Calculations on the gas-phase reaction SnCl3(OH) → SnCl3 + OH with a collision-limit estimate on CCSD(T)//PBE0-D3(BJ) (remark: not checked against measurements) yield an upper-bound log10 k(p→∞) at 200 °C, with k in s⁻¹ of -22.5, an upper-bound log10 k(p→∞) at 300 °C, with k in s⁻¹ of -15.5 and an upper-bound log10 k(p→∞) at 400 °C, with k in s⁻¹ of -10.7.
Calculations on the gas-phase reaction ZnMe(SMe) → ZnMe + SMe with a collision-limit estimate on r2SCAN-D4//PBE0-D3(BJ) (remark: not checked against measurements) yield an upper-bound log10 k(p→∞) at 200 °C, with k in s⁻¹ of -17.8, an upper-bound log10 k(p→∞) at 300 °C, with k in s⁻¹ of -11.7 and an upper-bound log10 k(p→∞) at 400 °C, with k in s⁻¹ of -7.3.
Calculations on the gas-phase reaction [InH2(NEtMe)]2 → 2 InH2(NEtMe) with a collision-limit estimate on r2SCAN-D4//PBE0-D3(BJ) (remark: not checked against measurements) yield an upper-bound log10 k(p→∞) at 200 °C, with k in s⁻¹ of -1.5, an upper-bound log10 k(p→∞) at 300 °C, with k in s⁻¹ of 2.2 and an upper-bound log10 k(p→∞) at 400 °C, with k in s⁻¹ of 4.8.
Calculations on the gas-phase reaction Fe(CO)4(PH3) → Fe(CO)3(PH3) + CO with a collision-limit estimate on ωB97M-V//PBE0-D3(BJ) (remark: not checked against measurements; unsure, as CCSD(T) disagrees; a ground state's spin is unsure) yield an upper-bound log10 k(p→∞) at 200 °C, with k in s⁻¹ of 6.1, an upper-bound log10 k(p→∞) at 300 °C, with k in s⁻¹ of 8.5 and an upper-bound log10 k(p→∞) at 400 °C, with k in s⁻¹ of 10.1.
Calculations on the gas-phase reaction YCp3(thf) → YCp3 + THF (thf: tetrahydrofuran) with a collision-limit estimate on r2SCAN-D4//PBE0-D3(BJ) (remark: not checked against measurements) yield an upper-bound log10 k(p→∞) at 200 °C, with k in s⁻¹ of 11.8 and an upper-bound log10 k(p→∞) at 300 °C, with k in s⁻¹ of 12.9.
Calculations on the gas-phase reaction GeCl2(NH2)2 → GeCl2(NH2) + NH2 with a collision-limit estimate on PBE0-D3(BJ) (remark: not checked against measurements) yield an upper-bound log10 k(p→∞) at 200 °C, with k in s⁻¹ of -19.0, an upper-bound log10 k(p→∞) at 300 °C, with k in s⁻¹ of -12.5 and an upper-bound log10 k(p→∞) at 400 °C, with k in s⁻¹ of -7.9.
With a collision-limit estimate on r2SCAN-D4//PBE0-D3(BJ), we obtain for the gas-phase reaction Sn(OSiMe3)4 → Sn(OSiMe3)3 + OSiMe3 (remark: not checked against measurements) an upper-bound log10 k(p→∞) at 200 °C, with k in s⁻¹ of -21.0, an upper-bound log10 k(p→∞) at 300 °C, with k in s⁻¹ of -13.7 and an upper-bound log10 k(p→∞) at 400 °C, with k in s⁻¹ of -8.7.
Calculations on the gas-phase reaction LaCp2(iPr) → LaCp2 + iPr with a collision-limit estimate on ωB97M(2)//PBE0-D3(BJ) (remark: not checked against measurements) yield an upper-bound log10 k(p→∞) at 200 °C, with k in s⁻¹ of -6.7, an upper-bound log10 k(p→∞) at 300 °C, with k in s⁻¹ of -2.1 and an upper-bound log10 k(p→∞) at 400 °C, with k in s⁻¹ of 1.1.
Calculations on the gas-phase reaction Cu(hfac)(thf) → Cu(hfac) + THF (hfac: hexafluoroacetylacetonato, thf: tetrahydrofuran) with a collision-limit estimate on CCSD(T)//PBE0-D3(BJ) (remark: not checked against measurements) yield an upper-bound log10 k(p→∞) at 200 °C, with k in s⁻¹ of 5.2, an upper-bound log10 k(p→∞) at 300 °C, with k in s⁻¹ of 7.5 and an upper-bound log10 k(p→∞) at 400 °C, with k in s⁻¹ of 9.1.
With a collision-limit estimate on r2SCAN-D4//PBE0-D3(BJ), we obtain for the gas-phase reaction [Ti(OH)4]2 → 2 Ti(OH)4 (remark: not checked against measurements) an upper-bound log10 k(p→∞) at 200 °C, with k in s⁻¹ of 10.2, an upper-bound log10 k(p→∞) at 300 °C, with k in s⁻¹ of 11.9 and an upper-bound log10 k(p→∞) at 400 °C, with k in s⁻¹ of 13.0.
With a collision-limit estimate on ωB97M(2)//PBE0-D3(BJ), we obtain for the gas-phase reaction Hf(OMe)4(NMe3) → Hf(OMe)4 + NMe3 (remark: not checked against measurements) an upper-bound log10 k(p→∞) at 200 °C, with k in s⁻¹ of 9.7, an upper-bound log10 k(p→∞) at 300 °C, with k in s⁻¹ of 11.1 and an upper-bound log10 k(p→∞) at 400 °C, with k in s⁻¹ of 12.2.
Calculations on the gas-phase reaction Pt(CO)3(PH3) → Pt(CO)3 + PH3 with a collision-limit estimate on ωB97M-V//PBE0-D3(BJ) (remark: not checked against measurements) yield an upper-bound log10 k(p→∞) at 200 °C, with k in s⁻¹ of 11.2, an upper-bound log10 k(p→∞) at 300 °C, with k in s⁻¹ of 12.3 and an upper-bound log10 k(p→∞) at 400 °C, with k in s⁻¹ of 13.1.